Simulation summary

According to r2SCAN+rVV10, orthorhombic Ag2GeTe2S(100) surface (#36) has an E_surf of 0.22 J m⁻².
According to r2SCAN+rVV10, orthorhombic Hf4ZnN2(131) surface (#63) has an E_surf of 2.42 J m⁻².
At the r2SCAN meta-GGA level, monoclinic ScNi3Zn9(010) surface (#12) (spin-restricted) shows an E_surf of 1.51 J m⁻².
According to r2SCAN meta-GGA, tetragonal Tm5Rh4Ge10(100) surface (#127) has an E_surf of 1.44 J m⁻².
At the r2SCAN+rVV10 level, orthorhombic Sr(SH)I(102) surface (#62) shows an E_surf of 0.30 J m⁻².
At the r2SCAN meta-GGA level, monoclinic Mn5Fe2(201) surface (#15) shows an E_surf of 1.92 J m⁻².
Experimentally, InP (F-43m) has a surface energy of 0.86 J/m² ((110) face, fracture surface energy). At the r2SCAN meta-GGA level, zinc-blende InP(331) surface (#216) (remark: may be polar) shows an E_surf of 0.98 J m⁻².
At the r2SCAN meta-GGA level, cubic CaAl2O4(100) surface (#227) (terminated at a different atomic plane) shows an E_surf of 0.80 J m⁻².
At the r2SCAN meta-GGA level, orthorhombic TlIn2GaTe4(001) surface (#23) shows an E_surf of 0.17 J m⁻².
At the r2SCAN meta-GGA level, orthorhombic KAlSb4(203) surface (#62) (remark: may be polar) shows an E_surf of 0.48 J m⁻².
At the r2SCAN meta-GGA level, hexagonal Ti3GeN2(10-11) surface (#194) shows an E_surf of 1.74 J m⁻².
At the r2SCAN meta-GGA level, HfNiSn half-Heusler(111) surface (spin-restricted) shows an E_surf of 1.96 J m⁻².
At the r2SCAN meta-GGA level, the (100) surface of KAlO2 (Fd-3m) (remark: perhaps lowered by a distortion) shows an E_surf of 1.11 J m⁻².
At the r2SCAN+rVV10 level, orthorhombic Pm4HgS2(012) surface (#63) shows an E_surf of 1.11 J m⁻².
At the r2SCAN meta-GGA level, hexagonal Pt2Si(21-31) surface (#189) shows an E_surf of 1.54 J m⁻².
At the r2SCAN meta-GGA level, orthorhombic Tb3Ag3Ga8(001) surface (#71) shows an E_surf of 1.14 J m⁻².